Calculated properties

| crystal | symmetry | functional | largest atomic magnetic moment [μB] | magnetisation μ0M [T] | absolute spin polarisation at the Fermi level [%] | ferromagnetic stabilization energy relative to the lowest competing magnetic order [meV per magnetic atom] |
|---|---|---|---|---|---|---|
| tetragonal CoMnFeCrN4 | I-4 | r2SCAN | 3.22 | 0.27 | 100 | -291 |